Computed values

K2HfH6 (No. 189), missing K atom / HSE06 hybrid DFT (remark: further charges may be stable) / (+3/+1) CTL above the VBM 1.35 eV / (+3/+1) CTL below the CBM 3.54 eV / (+1/-1) CTL above the VBM 1.78 eV / (+1/-1) CTL below the CBM 3.11 eV
scheelite-type BaWO4 (No. 88), N dopant on an O site / r²SCAN with HSE06 band edges / (+3/+2) CTL above the VBM 0.84 eV / (+3/+2) CTL below the CBM 5.47 eV / (0/-1) CTL above the VBM 2.70 eV / (0/-1) CTL below the CBM 3.62 eV